At the HSE06-D3(BJ)//r2SCAN+rVV10 level, the reaction Si-H* + MoCl5 → Si-MoCl4* + HCl (ligand exchange on a hydrogen-ended surface) on silicon (100)-(2×1) surface, dimer dangling bonds each saturated by one H (1.18 nm² cell) (remark: not checked against measurements) shows a reactant adsorption energy (negative if bound) of -0.96 eV, an E(separated products) − E(separated reactants) of -0.72 eV, a reaction energy to the adsorbed product state, referenced to the separated reactants, before desorption of -0.99 eV and a desorption energy of the gas-phase product of 0.27 eV.